Computed values

YNi₂Sb₂(100) surface in P4/nmm, 4.4 Å slab by r²SCAN+rVV10 -> DOS near EF (about ±0.2 eV) 0.573 states/eV per atom
LaFeCN(100) surface in P4/nmm, 7.2 Å slab by r²SCAN+rVV10 -> DOS near EF (about ±0.2 eV) 0.495 states/eV per atom
Pd3Ge in Pnma, (010) surface, 11.6 Å film by HISS -> DOS near EF (about ±0.2 eV) 0.327 states/eV per atom
MgAu₂Bi(110) surface in P4/mmm, 12.1 Å slab by GGA-PBEsol (remark: doubtful) -> DOS near EF (about ±0.2 eV) 0.320 states/eV per atom